| formula | space group | system | method | result |
|---|---|---|---|---|
| BeSnF4 | Pmn21 | - | PBEsol | net spin moment 0.00 μB per atom |
| Ni2Zn3 | P4/m | - | r2SCAN | net spin moment 0.00 μB per atom |
| cubic intermetallic BaLa3Bi4 | Pm-3m, No. 221 | - | r2SCAN | net spin moment 0.00 μB per atom |
| Ca2La4Ge2I7 | C2/m | - | r2SCAN+rVV10 | volume 37.7 Å^3/atom |
| cubic intermetallic Ba4Pb3 | I-43d, No. 220 | - | r2SCAN+rVV10 | net spin moment 0.00 μB per atom |
| orthorhombic intermetallic CaMgAg | Pnma, No. 62 | - | r2SCAN | solar absorptance of a flat surface 21 %; plasmonic figure of merit −ε′/ε″ at 350 nm 1.56; reflectivity at 350 nm 64 %; light transmittance τv of a layer of thickness 10 nm under daylight illumination 40 %; difference in %R between polarizations (λ = 350 nm) 8 points; intermediate principal plasma energy normalized to the largest 0.91 |
| cubic ordered CaMg0.5Hg0.5 | Fm-3m, No. 225 | wavelength: 555, thickness: 10 | PBEsol, from the optical spectrum | Drude plasma frequency 5.18 eV |
| tetragonal CuPSiZr | P4/nmm, No. 129 | - | PBEsol | electrical resistivity of a square nanowire 8 nm wide at 300 K 51.2 uOhm cm |
| tetragonal titanium molybdenum zinc germanide (Ti4Mo2ZnGe) | P4/mmm, No. 123 | - | linear response in PBEsol | total EPC strength 0.29 |
| La2Ge2S | R-3m | - | r2SCAN+rVV10 | volume 24.5 Å^3/atom |
| tetragonal intermetallic Tl2In | I4/mmm, No. 139 | - | r2SCAN | net spin moment 0.00 μB per atom |
| rhombohedral AsPSe3 | R3, No. 146 | gap: HSE06, wavelength: 589, thickness: 50 | r2SCAN | calculated Kane energy at the minimum direct band gap 0.43 eV |
| hexagonal MoSe2Te | P-6m2, No. 187 | - | r2SCAN+rVV10 | calculated E_gap 0.00 eV |
| monoclinic HInSSi | P21/m, No. 11 | - | r2SCAN+rVV10 | energy separation to the next band at the valence band maximum 0.02 eV; closest approach in energy of the next band to the lowest conduction band in the vicinity of the CBM 0.01 eV; smallest energy separation to the next band among states near the valence band maximum 0.00 eV; energy separation between the CBM and the opposite-spin conduction band edge 0.00 eV; depth of the highest opposite-spin valence state below the valence band maximum 0.00 eV; hole effective mass averaged in the layer plane 0.30 mₑ |
| tetragonal samarium copper zinc germanide (SmCuZnGe2) | P4/nmm, No. 129 | - | r2SCAN | formation energy from the elements -0.51 eV atom⁻¹ |
| Zr3In4 | P4/mbm | - | r2SCAN, from the Fermi surface | ⟨ħω_p⟩ 2.32 eV |